First-principles data

Within DFT-r2SCAN, rhombohedral In6BP4As3 in R3m is found to have an atomic volume of 24.9 Å³/atom. monoclinic ordered Mg0.25Zn0.75S in Pm was studied in DFT-r2SCAN, where its unit-cell edge length a equals 6.309 angstrom, its lattice parameter b equals 3.855 angstrom, its unit-cell parameter c equals 6.693 angstrom, its calculated density equals 3.557 g/cm³, its ⟨dNN⟩ equals 2.345 angstrom and its lattice parameter β (conventional cell) equals 90.03 °. tetragonal Zn3CoN (zinc cobalt nitride) in P4/mmm (+2% [001] uniaxial strain, lateral dimensions fixed) was studied in DFT (LDA), where its electronic density of states near the Fermi level (within about 0.2 eV) equals 0.443 states/eV per atom, its spin polarization near the Fermi level equals -8.36 % and its largest on-site spin moment equals 0.537 μ_B. Within DFT-HSE06, monoclinic NiPtAg2O4 (nickel platinum silver oxide) in P2/m (-1.5% [010] uniaxial strain) is found to have a minimum optical phonon frequency ω_min at the Γ point (imaginary modes negative) of 24.33 1/cm. orthorhombic B5N3PAs in Imm2 ((100)-plane biaxial strain: +4.5%, cell clamped out of plane) was studied in DFT-r2SCAN, where its ⟨dNN⟩ equals 1.765 angstrom, its shortest As–neighbor distance in the first coordination shell equals 1.983 angstrom and its distance from arsenic to the furthest atom in its first coordination sphere equals 2.030 angstrom. monoclinic AgBS2 in C2/c was studied in DFT-r2SCAN, where its total (electronic + ionic) dielectric constant equals 8.7. Within DFT-r2SCAN, tetragonal TiSiC2 in P-4m2 (at a pressure of 10 GPa) (remark: doubtful: two programs disagree under PBEsol) is found to have a c-axis lattice thermal conductivity at room temperature of 58.02 W/(m·K). Fe6Co3Ni in Amm2 was studied in DFT-r2SCAN, where its atomic volume equals 11.4 Å³/atom. trigonal ZrSn2S2Se4 in P3m1 was studied in r2SCAN+rVV10 (remark: without LO-TO splitting), where its highest phonon wavenumber at q = 0 (without LO–TO splitting) equals 335 1/cm. Within DFT-HSE06, trigonal Ti2CrN (titanium chromium nitride) in P-3m1 is found to have a ΔHf of -0.84 eV atom⁻¹. Within MN15, monoclinic Rb4H2ClBr in P2/m (at a pressure of 6 GPa) is found to have a calculated direct band gap of 5.714 eV. rhombohedral Ni3PtAs8 (nickel platinum arsenide) in R-3 was studied in DFT-r2SCAN, where its calculated density equals 8.169 g/cm³, its ⟨dNN⟩ equals 2.399 angstrom, its unit-cell edge length a equals 8.239 angstrom, its unit-cell parameter c equals 10.07 angstrom, its mean separation ⟨d⟩ between platinum and its 6 closest neighbors equals 2.492 angstrom and its mean separation ⟨d⟩ between nickel and its 6 closest neighbors equals 2.400 angstrom. Ta5Mo3 in Cmmm was studied in AM05, where its atomic volume equals 16.6 Å³/atom. monoclinic ordered Cs0.5Rb0.5H2As in Pm was studied in optPBE-vdW, where its atomic volume equals 26.9 Å³/atom. tetragonal KLiZnSe2 (potassium lithium zinc selenide) in I-4m2 was studied in SOGGA, where its θD from the mean sound velocity equals 237.4 K. Within PET-OMAD-S (machine-learned potential), hexagonal ZnCuP (zinc copper phosphide) in P-62m is found to have an atomic volume of 13.6 Å³/atom. hexagonal Mo3N (molybdenum nitride) in P-6m2 was studied in rMS-RPBEl, where its ΔHf equals 0.04 eV atom⁻¹. Within DFT-HSE06, orthorhombic Ge2AlTaO6 in Pmm2 is found to have an atomic volume of 11.8 Å³/atom. SnPb3O8 in Pm was studied in DFT-r2SCAN, where its highest Gamma-point phonon wavenumber of the calculated cell equals 597.6 1/cm and its mixing energy relative to PbO2 and SnO2 in the Pnma structure equals 10.92 meV/atom. Within MACE-MPA-0 (machine-learned potential), In5Al3N8 in Cm is found to have a minimum optical phonon frequency ω_min at the Γ point (imaginary modes negative) of 64.73 1/cm. Within MACE-MPA-0 (machine-learned potential), Cu3Al in R-3m is found to have an atomic volume of 12.8 Å³/atom. Pb3CdS2Se2 in R3m (-3% uniaxial strain along [11-20]) was studied in DFT-HSE06 (remark: without LO-TO splitting), where its highest phonon wavenumber at q = 0 (without LO–TO splitting) equals 248 1/cm. tetragonal ReAlGe (rhenium aluminum germanide) in P4/nmm (cell parameters taken from ReAlSi) was studied in DFT-r2SCAN, where its calculated direct band gap equals 1.087 eV. WTiSi in Pmmn was studied in SCAN, where its electronic density of states near the Fermi level (within about 0.2 eV) equals 0.484 states/eV per atom.